Computed values

compound, theory, modulus of rigidity (G) [GPa], Young's modulus (Y) [GPa], experiment
MnP-type NiSi, r2SCAN meta-GGA, 93, 239, NiSi (Pnma): Young's modulus 132 GPa (average in polycrystalline thin film)